Computed values

Formula	Space group	Theory	Theoretical E_gap [eV]
SeV	P63/mmc	DFT (r2SCAN)	1.32
Al3As4In	Pmn21	hybrid DFT (HSE06)	2.09